Computed values

delafossite InCuO2(11-20) surface (No. 166), 5.0 Å thick layer by hybrid DFT (HSE06) -> VBM depth below vacuum 5.2 eV
KRbH2(11-20) surface (No. 166), 8.3 Å thick layer by DFT (r2SCAN) -> VBM depth below vacuum 3.5 eV
CdPSe3 (R-3), sheet, 2 layers by PBEsol+D3 -> VBM depth below vacuum 5.6 eV
BiAlS3 (P3m1), sheet, 1 layer by PBE+D3(BJ) (remark: doubtful) -> VBM depth below vacuum 5.1 eV
AlGa3P2As2(010) surface (No. 8), 9.9 Å thick layer by PBEsol+SOC -> VBM depth below vacuum 5.2 eV
triclinic RuP4(001) surface, 11.7 Å thick layer by DFT-LDA -> VBM depth below vacuum 5.2 eV
GaAlIn3N2Sb3(010) surface (No. 8), 4.0 Å thick layer by DFT (PBE) -> VBM depth below vacuum 5.1 eV
Mg2CdZn2Te5 (Imm2), (010) surface, 8.9 Å film by DFT (PBEsol) -> VBM depth below vacuum 5.5 eV
SnSi2Ge3(11-20) surface (No. 156), d_slab = 8.2 Å, hydrogen termination by DFT (PBE) -> VBM depth below vacuum 4.6 eV
SrBaNF(11-20) surface (No. 160), 7.7 Å thick layer by DFT (PBEsol) -> VBM depth below vacuum 2.2 eV
Mo2Ta2O11 (No. 166), two-dimensional crystal, 2-layer by PBE+D3(BJ) -> VBM depth below vacuum 8.6 eV
PbBrI (R3m), sheet, 2 layers by vdW-DF-cx (remark: doubtful) -> VBM depth below vacuum 6.2 eV
SnTiHf2S8, two-dimensional crystal by DFT (PBE) -> VBM depth below vacuum 6.4 eV
α-cristobalite SiO2 (P41212), (001) surface, 7.1 Å film by DFT-LDA -> VBM depth below vacuum 8.4 eV; vs experiment: SiO2 (amorphous): ionisation energy = 9.4 eV
tetragonal ZrOS(100) surface (No. 129), 10.7 Å thick layer by r2SCAN+D3(BJ)-ATM -> VBM depth below vacuum 6.2 eV
SrCaO4(100) surface (No. 97), 12.1 Å thick layer by DFT (PBE) -> VBM depth below vacuum 3.7 eV
Ga3PSb2(100) surface (No. 119), 6.3 Å thick layer by r2SCAN+D3(BJ) -> VBM depth below vacuum 4.8 eV
SnO (Pmn21), sheet, 1 layer by rVV10 -> VBM depth below vacuum 5.6 eV; vs experiment: SnO (P4/nmm): ionisation energy = 4.65 eV (film, p-type, measured in air, photoelectron spectroscopy in air)
Zn6SeTe5(100) surface (No. 5), 6.4 Å thick layer by PW91 -> VBM depth below vacuum 5.3 eV
GaInS2 (No. 160), two-dimensional crystal, 2-layer by DFT-LDA (remark: doubtful) -> VBM depth below vacuum 5.7 eV
AlInP2(010) surface (No. 26), 20.8 Å thick layer by DFT (PBE) -> VBM depth below vacuum 5.3 eV
GaInSb2(11-20) surface (No. 156), 6.7 Å thick layer by HSEsol -> VBM depth below vacuum 5.3 eV
Al2PAs (R3m), (11-20) surface, 5.9 Å film by HSE06@PBE -> VBM depth below vacuum 5.9 eV
cubic BaF2(111) surface, 18.0 Å thick layer by HSE06@PBE -> VBM depth below vacuum 9.0 eV
GaPSe4(100) surface (No. 82), 12.0 Å thick layer by DFT (PBEsol) -> VBM depth below vacuum 5.9 eV
Bi2SnSe2Te2 (No. 160), two-dimensional crystal, 1 ML by DFT (PBE) (remark: doubtful) -> VBM depth below vacuum 3.6 eV
WSSe (No. 160), two-dimensional crystal, 2-layer by DFT-LDA (remark: doubtful) -> VBM depth below vacuum 5.9 eV
thortveitite-type V2Cd2O7(110) surface, 5.5 Å thick layer by DFT (PBE) -> VBM depth below vacuum 7.2 eV
3C-SiC (F-43m), (110) surface, 7.7 Å film, hydrogen-capped by DFT-LDA -> VBM depth below vacuum 5.1 eV
diaspore (HAlO2), (010) surface plane, 4.3 Å thick layer by DFT (PBEsol) -> VBM depth below vacuum 8.5 eV
SrTe, (110) film, about 9 Å thick, with Ba for the outermost Sr by hybrid DFT (HSE06) -> VBM depth below vacuum 4.4 eV
CuPt-ordered InGaP2 (R3m), (11-20) surface, 4.1 Å film by PBE0@PBE -> VBM depth below vacuum 6.3 eV